DFT results

cristobalite-like boron phosphate, wavelength: 532 / at 532 nm, r2SCAN carried to HSE06's gap by Miller's rule / largest phase-matched effective d at 532 nm 0.00 pm/V / phase-matched d²/n³ at 532 nm 0.00 pm²/V² / powder's d at 532 nm 0.66 pm/V / d for like polarisations at 532 nm in the best direction 0.90 pm/V
PN2H (Cc), wavelength: 532 / at 532 nm, r2SCAN carried to HSE06's gap by Miller's rule / largest phase-matched effective d at 532 nm 0.00 pm/V / phase-matched d²/n³ at 532 nm 0.00 pm²/V² / powder's d at 532 nm 3.07 pm/V / d for like polarisations at 532 nm in the best direction 4.42 pm/V
BePO2N (Cc), wavelength: 532 / at 532 nm, r2SCAN carried to HSE06's gap by Miller's rule / largest phase-matched effective d at 532 nm 0.34 pm/V / phase-matched d²/n³ at 532 nm 0.02 pm²/V² / powder's d at 532 nm 0.67 pm/V / d for like polarisations at 532 nm in the best direction 1.13 pm/V